First-principles data

## Nb₂O₅ (niobia) [Pmmn], (0 1 0) surface, slab thickness = 6.4 Å
PW91 results
E_vac − E_CBM: 4.21 eV
observed: Nb2O5 (phase not stated): electron affinity 4.33 eV

## perovskite lanthanum lutetium oxide, (0 0 1) surface, slab thickness = 11.6 Å
DFT-PBE results
E_vac − E_CBM: 1.90 eV

## Zn₂STe [R3m], (112̄0) surface, slab thickness = 6.1 Å
DFT-PBE results
E_vac − E_CBM: 3.63 eV

## CdGeO₃ (cadmium metagermanate) [R3̄c], (112̄0) surface, slab thickness = 5.3 Å
HSE06@PBE results
E_vac − E_CBM: 4.69 eV

## Bi₂PV₃C₆, 2D form
DFT (LDA) results
remark: doubtful
E_vac − E_CBM: 5.66 eV

## CdHgZnTe₃, slab cut parallel to the (010) plane, film thickness ca. 9 Å, Miller indices {100} in the underlying tetragonal lattice, Se substitution at the outermost Te positions
HSE06@PBE results
E_vac − E_CBM: 4.39 eV

## B2AsSb [R3m], (11-20) surface, 8.9 Å film
WC results
E_vac − E_CBM: 4.67 eV

## In₂Ga₂Se₃Te [Pm], 2D form, layer number N = 1
PBE+D3(BJ) results
remark: doubtful
E_vac − E_CBM: 4.12 eV

## Bi3SbSe3Te3, sheet
DFT (LDA) results
E_vac − E_CBM: 4.94 eV

## Hf₂ZrS₄Se₂ [C2/m], 2D form, 2L
DFT (LDA) results
E_vac − E_CBM: 5.43 eV

## wurtzite tin monocarbide, (112̄0) surface, H-terminated 5.3 Å slab
PBE0@PBE results
E_vac − E_CBM: 1.28 eV

## HgCd₂S₂Se [P3m1], (112̄0) surface, slab thickness = 8.5 Å
hybrid DFT (HSE06) results
E_vac − E_CBM: 4.30 eV

## BiSbSTe₂, 2D form
hybrid DFT (HSE06) results
E_vac − E_CBM: 4.35 eV

## Al₃As₂Bi [I4̄m2], (1 0 0) surface, slab thickness = 10.4 Å
DFT-PBE results
E_vac − E_CBM: 4.43 eV

## δ-gallium(II) selenide [P6₃mc], 2D form, layer number N = 1
HSE06@PBE results
E_vac − E_CBM: 3.48 eV
observed: GaSe (phase not stated): electron affinity 3.35 eV

## InGa₃AsPSb₂ [Cm], (0 1 0) surface, slab thickness = 8.4 Å
DFT-PBEsol results
E_vac − E_CBM: 3.99 eV

## ScBiSb₂Se₃Te₃ [Pm], 2D form, 2L
hybrid DFT (HSE06) results
remark: doubtful
E_vac − E_CBM: 5.10 eV

## AlInGa₄P₄As₂ [Cm], (0 1 0) surface, slab thickness = 11.9 Å
DFT-PBE results
E_vac − E_CBM: 4.26 eV

## InGaS2 [P63mc], sheet, 2 layers
optB88-vdW results
remark: doubtful
E_vac − E_CBM: 4.85 eV

## Y₂Te₂Se, 2D form
r2SCAN+D3(BJ)-ATM results
E_vac − E_CBM: 4.93 eV

## GeSiO₄ [Cmmm], (0 1 0) surface, slab thickness = 12.3 Å
DFT-PBEsol results
E_vac − E_CBM: 5.44 eV

## Rb2PtC2 [P-3m1], (11-20) surface, 11.0 Å film
DFT-PBE results
E_vac − E_CBM: 1.34 eV

## Sb2SeTe2 [R3m], sheet, 3 layers
PBE+D3 results
remark: doubtful
E_vac − E_CBM: 4.91 eV

## SnSb₂Te₄ [R3̄m], 2D form, 2L
TPSS results
E_vac − E_CBM: 4.25 eV

## zircon thorium orthogermanate, (1 1 0) surface, slab thickness = 12.8 Å
DFT-PBEsol results
E_vac − E_CBM: 3.63 eV

## cubic K2SiF6 [Fm-3m], (110) surface, 5.8 Å film
DFT-PBE results
E_vac − E_CBM: 1.54 eV

## MoSTe [R3m], 2D form, 2L
DFT (LDA) results
remark: doubtful
E_vac − E_CBM: 6.02 eV

## 4H-SiC [P63mc], (10-10) surface, 5.4 Å film, hydrogen-capped
DFT (r2SCAN) results
E_vac − E_CBM: 1.71 eV

## β-manganese(IV) oxide [P4₂/mnm], (0 0 1) surface, slab thickness = 5.7 Å
DFT-PBEsol results
remark: not the ground state
E_vac − E_CBM: 5.62 eV
observed: MnO2 (β, P42/mnm): electron affinity 5.29 eV (pyrolytic, n-type, high vacuum after heat treatment)

## BaCl2, (001) film, about 9 Å thick, with F for the outermost Cl
optB88-vdW results
E_vac − E_CBM: 1.64 eV

## wurtzite cuprous chloride [P6₃mc], (101̄0) surface, slab thickness = 9.9 Å
DFT-PBEsol results
remark: doubtful: the cells may differ in a second way, such as a distortion that only some of them made, so their differences needn't come from the stated change
E_vac − E_CBM: 3.97 eV

## In₂SeS [P3̄m1], 2D form, 2L
DFT (LDA) results
E_vac − E_CBM: 5.02 eV